Within r²SCAN, Ge incorporated on the Ga sublattice (Ge(Ga)) in YCu3Ga2 (space group P63/mmc, #194) (substituted fraction x = 1/12) is found to have an a-axis lattice constant of 4.102 angstrom, a c-axis lattice parameter of 13.18 angstrom, a mean distance between the dopant and its 10 nearest neighbours of 2.704 angstrom and a relative change in volume per atom of -0.076 %.

Within r²SCAN, Lu2O3 (space group R-3c) is found to have an E_f of -3.83 eV/atom. Measurements on Lu2O3 (C-type, Ia-3) find a formation enthalpy of -1878 kJ/mol.

Within r²SCAN, TaNiGa (space group P-62m, #189) is found to have an a-axis lattice constant of 6.293 angstrom, a c-axis lattice parameter of 3.687 angstrom, a D_calc of 12.19 g/cc, an avg. NN distance rNN of 2.465 angstrom and a minimum nearest-neighbour distance of 2.387 angstrom.

Within N12, W incorporated on the Ti sublattice (W(Ti)) in Ti4Co7Ge6 (space group Im-3m, #229) (substituted fraction x = 1/8) is found to have a density of states within about 0.4 eV of the Fermi energy of 0.942 states/eV per atom, a near-EF spin polarization of 2.11 %, a net spin magnetization integrated over the cell of 1.835 μ_B and a max. atomic spin moment ms of 0.288 μ_B.

Within SCAN, MgScGa (space group P31m, #157) is found to have a density of states within about 0.4 eV of the Fermi energy of 0.400 states/eV per atom.

Within r²SCAN, Tl incorporated on the Cd sublattice (Tl(Cd)) (site 1 of 2) in Cd2Zn5Te7 (space group R3m, #160) (substituted fraction x = 1/6) is found to have an a-axis lattice constant of 4.408 angstrom, a c-axis lattice parameter of 76.72 angstrom, a mean distance between the dopant and its 4 nearest neighbours of 2.977 angstrom and a relative change in volume per atom of 1.101 %.

Within PBEsol, neutral interstitial Li (Li(i)) in NaAgCl6 (space group P-1, #2) (32-atom host supercell, chemical potentials taken from the elemental phases) (remark: doubtful: it includes the strain energy of another functional's geometry) is found to have a defect formation energy of -3.14 eV.

Within r²SCAN, the (110) facet of Hf2NbCN2 (space group I4mm, #107) (11.2 Å slab) is found to have a WF of 2.73 eV.

Neutral interstitial O (O(i)) in YSc2InN4 (space group Cmmm, #65) (32-atom host supercell, chemical potentials taken from the elemental phases) was studied in r²SCAN, where its defect formation energy equals -0.01 eV.

Within r²SCAN, Al incorporated on the Si sublattice (Al(Si)) in Nb2Cr3Si (space group P63/mmc, #194) (substituted fraction x = 1/6) is found to have a density of states within about 0.4 eV of the Fermi energy of 0.531 states/eV per atom.

Cu incorporated on the Al sublattice (Cu(Al)) (site 2 of 2) in rhombohedral aluminum carbide (substituted fraction x = 1/16) was studied in HSE06 (remark: doubtful), where its net spin magnetization integrated over the cell equals 2 μ_B.

Within rVV10, PtPdTe3S (space group P3m1, #156) (remark: doubtful: the average over energy may be far from the value at the Fermi level itself, and can even change the other way) is found to have a density of states within about 0.2 eV of the Fermi energy of 0.514 states/eV per atom.